Within revPBE+D3(BJ), ordered MgGe0.5Si0.5N2 (Pc) is found to have an effective mass of electrons of 0.32 m₀.